Simulation summary

intermetallic TiNiRhSn in F-43m
functional: r2SCAN
states at the Fermi level per eV per atom of its element (Ti 3d): 1.25
states at the Fermi level per eV per atom of its element (Ni 3d): 1.12
states at the Fermi level per eV per atom of its element (Rh 4d): 0.54
states at the Fermi level per eV per atom of its element (Sn 5s): 0.030
states at the Fermi level per eV per atom of its element (Sn 5p): 0.36

Zr2Ge in Pnma
functional: r2SCAN
states at the Fermi level per eV per atom of its element (Zr 4d): 0.89
states at the Fermi level per eV per atom of its element (Ge 4s): 0.012
states at the Fermi level per eV per atom of its element (Ge 4p): 0.15

Pd2InBi in P4/mmm
functional: r2SCAN
states at the Fermi level per eV per atom of its element (Pd 4d): 0.21
states at the Fermi level per eV per atom of its element (In 5s): 0.094
states at the Fermi level per eV per atom of its element (In 5p): 0.34
states at the Fermi level per eV per atom of its element (Bi 6s): 0.085
states at the Fermi level per eV per atom of its element (Bi 6p): 0.48

intermetallic Hf3Pt12In in P4/mmm
functional: r2SCAN
states at the Fermi level per eV per atom of its element (Hf 5d): 0.061
states at the Fermi level per eV per atom of its element (Pt 5d): 0.34
states at the Fermi level per eV per atom of its element (In 5s): 0.021
states at the Fermi level per eV per atom of its element (In 5p): 0.066

TiNi2Si3 in I4/mmm
functional: r2SCAN
states at the Fermi level per eV per atom of its element (Ti 3d): 0.92
states at the Fermi level per eV per atom of its element (Ni 3d): 0.43
states at the Fermi level per eV per atom of its element (Si 3p): 0.15

Ca2BN2 in I4/mmm
functional: r2SCAN
states at the Fermi level per eV per atom of its element (Ca 3d): 0.41
states at the Fermi level per eV per atom of its element (B 2p): 0.10
states at the Fermi level per eV per atom of its element (N 2p): 0.081

YAu2Al in P63/mmc
functional: r2SCAN
states at the Fermi level per eV per atom of its element (Y 4d): 0.75
states at the Fermi level per eV per atom of its element (Au 5d): 0.13
states at the Fermi level per eV per atom of its element (Al 3p): 0.59

intermetallic SrPtBi3 in Pmn2_1
functional: r2SCAN+rVV10
states at the Fermi level per eV per atom of its element (Sr 4d): 0.20
states at the Fermi level per eV per atom of its element (Pt 5d): 0.25
states at the Fermi level per eV per atom of its element (Bi 6s): 0.047
states at the Fermi level per eV per atom of its element (Bi 6p): 0.45

Fe2Sr2Ge2N in C2/m
functional: r2SCAN
states at the Fermi level per eV per atom of its element (Sr 4d): 0.13
states at the Fermi level per eV per atom of its element (Fe 3d): 0.40
states at the Fermi level per eV per atom of its element (Ge 4s): 0.013
states at the Fermi level per eV per atom of its element (Ge 4p): 0.28
states at the Fermi level per eV per atom of its element (N 2p): 0.099

TiCoPdGa in F-43m
functional: r2SCAN
states at the Fermi level per eV per atom of its element (Ti 3d): 0.72
states at the Fermi level per eV per atom of its element (Co 3d): 0.23
states at the Fermi level per eV per atom of its element (Pd 4d): 0.22
states at the Fermi level per eV per atom of its element (Ga 4s): 0.015
states at the Fermi level per eV per atom of its element (Ga 4p): 0.20

Y2AgAl3 in Fmmm
functional: r2SCAN
states at the Fermi level per eV per atom of its element (Y 4d): 1.05
states at the Fermi level per eV per atom of its element (Ag 4d): 0.098
states at the Fermi level per eV per atom of its element (Al 3p): 0.32

Ba3PAt2 in C2/m
functional: r2SCAN+rVV10
states at the Fermi level per eV per atom of its element (Ba 5d): 0.83
states at the Fermi level per eV per atom of its element (P 3p): 0.056
states at the Fermi level per eV per atom of its element (At 6p): 0.034

Sn2La6TeSe3 in C2/m
functional: r2SCAN+rVV10
states at the Fermi level per eV per atom of its element (La 5d): 0.54
states at the Fermi level per eV per atom of its element (La 4f): 0.094
states at the Fermi level per eV per atom of its element (Sn 5s): 0.001
states at the Fermi level per eV per atom of its element (Sn 5p): 0.19
states at the Fermi level per eV per atom of its element (Te 5s): 0.002
states at the Fermi level per eV per atom of its element (Te 5p): 0.061

intermetallic TiNb6Au in Amm2
functional: r2SCAN
states at the Fermi level per eV per atom of its element (Ti 3d): 0.94
states at the Fermi level per eV per atom of its element (Nb 4d): 0.68
states at the Fermi level per eV per atom of its element (Au 5d): 0.11

intermetallic Zr3PdPt2In3 in P-62m
functional: r2SCAN
states at the Fermi level per eV per atom of its element (Zr 4d): 0.50
states at the Fermi level per eV per atom of its element (Pd 4d): 0.076
states at the Fermi level per eV per atom of its element (Pt 5d): 0.16
states at the Fermi level per eV per atom of its element (In 5s): 0.014
states at the Fermi level per eV per atom of its element (In 5p): 0.11

lanthanum silicide (La3Si2) in P4/mbm
functional: r2SCAN
states at the Fermi level per eV per atom of its element (La 5d): 1.01
states at the Fermi level per eV per atom of its element (La 4f): 0.072
states at the Fermi level per eV per atom of its element (Si 3p): 0.22

intermetallic Fe5Pt4 in I4/mmm
functional: r2SCAN
states at the Fermi level per eV per atom of its element (Fe 3d): 0.36
states at the Fermi level per eV per atom of its element (Pt 5d): 0.18

intermetallic ZrNi2Rh in P4/mmm
functional: r2SCAN
states at the Fermi level per eV per atom of its element (Zr 4d): 0.16
states at the Fermi level per eV per atom of its element (Ni 3d): 0.84
states at the Fermi level per eV per atom of its element (Rh 4d): 0.51

intermetallic Sr2AgGa4Sn3 in P-4m2
functional: r2SCAN
states at the Fermi level per eV per atom of its element (Sr 4d): 0.30
states at the Fermi level per eV per atom of its element (Ag 4d): 0.061
states at the Fermi level per eV per atom of its element (Ga 4s): 0.11
states at the Fermi level per eV per atom of its element (Ga 4p): 0.33
states at the Fermi level per eV per atom of its element (Sn 5s): 0.075
states at the Fermi level per eV per atom of its element (Sn 5p): 0.20

lanthanum tin nitride (La5Sn3N) in C2/m
functional: r2SCAN
states at the Fermi level per eV per atom of its element (La 5d): 0.28
states at the Fermi level per eV per atom of its element (La 4f): 0.023
states at the Fermi level per eV per atom of its element (Sn 5s): 0.005
states at the Fermi level per eV per atom of its element (Sn 5p): 0.23
states at the Fermi level per eV per atom of its element (N 2p): 0.030

intermetallic Fe2Sn13 in P-1
functional: r2SCAN
states at the Fermi level per eV per atom of its element (Fe 3d): 1.04
states at the Fermi level per eV per atom of its element (Sn 5s): 0.050
states at the Fermi level per eV per atom of its element (Sn 5p): 0.28

palladium gallium phosphide (Pd6Ga2P) in P-62m
functional: r2SCAN
states at the Fermi level per eV per atom of its element (Pd 4d): 0.23
states at the Fermi level per eV per atom of its element (Ga 4s): 0.092
states at the Fermi level per eV per atom of its element (Ga 4p): 0.32
states at the Fermi level per eV per atom of its element (P 3p): 0.46

yttrium aluminum germanide (YAl2Ge2) in P-3m1
functional: r2SCAN
states at the Fermi level per eV per atom of its element (Y 4d): 0.67
states at the Fermi level per eV per atom of its element (Al 3p): 0.12
states at the Fermi level per eV per atom of its element (Ge 4s): 0.037
states at the Fermi level per eV per atom of its element (Ge 4p): 0.099

intermetallic Mg4PtAu in P4/mmm
functional: r2SCAN
states at the Fermi level per eV per atom of its element (Pt 5d): 0.11
states at the Fermi level per eV per atom of its element (Au 5d): 0.030

NiCu2Au in Pmmm
functional: r2SCAN
states at the Fermi level per eV per atom of its element (Ni 3d): 0.73
states at the Fermi level per eV per atom of its element (Cu 3d): 0.14
states at the Fermi level per eV per atom of its element (Au 5d): 0.051

Ni4CuAl5 in P4/mmm
functional: r2SCAN
states at the Fermi level per eV per atom of its element (Ni 3d): 0.43
states at the Fermi level per eV per atom of its element (Cu 3d): 0.060
states at the Fermi level per eV per atom of its element (Al 3p): 0.23

SnNb4C2Sb in P-6m2
functional: r2SCAN
states at the Fermi level per eV per atom of its element (Nb 4d): 0.83
states at the Fermi level per eV per atom of its element (Sn 5s): 0.038
states at the Fermi level per eV per atom of its element (Sn 5p): 0.23
states at the Fermi level per eV per atom of its element (C 2p): 0.092
states at the Fermi level per eV per atom of its element (Sb 5s): 0.031
states at the Fermi level per eV per atom of its element (Sb 5p): 0.30

intermetallic Co2Ni3Rh2 in C2/m
functional: r2SCAN
states at the Fermi level per eV per atom of its element (Co 3d): 1.05
states at the Fermi level per eV per atom of its element (Ni 3d): 0.98
states at the Fermi level per eV per atom of its element (Rh 4d): 0.71

intermetallic Mg5Pd2Ga5 in C2/m
functional: r2SCAN
states at the Fermi level per eV per atom of its element (Pd 4d): 0.14
states at the Fermi level per eV per atom of its element (Ga 4s): 0.066
states at the Fermi level per eV per atom of its element (Ga 4p): 0.40

ThGa2 in I41/amd
functional: r2SCAN
states at the Fermi level per eV per atom of its element (Th 6d): 0.17
states at the Fermi level per eV per atom of its element (Th 5f): 0.10
states at the Fermi level per eV per atom of its element (Ga 4s): 0.008
states at the Fermi level per eV per atom of its element (Ga 4p): 0.048

intermetallic MnRu2Ir5 in I4/mmm
functional: r2SCAN
states at the Fermi level per eV per atom of its element (Mn 3d): 0.45
states at the Fermi level per eV per atom of its element (Ru 4d): 0.94
states at the Fermi level per eV per atom of its element (Ir 5d): 0.70

intermetallic MgRuBi in I4/mmm
functional: r2SCAN
states at the Fermi level per eV per atom of its element (Ru 4d): 0.91
states at the Fermi level per eV per atom of its element (Bi 6s): 0.007
states at the Fermi level per eV per atom of its element (Bi 6p): 0.35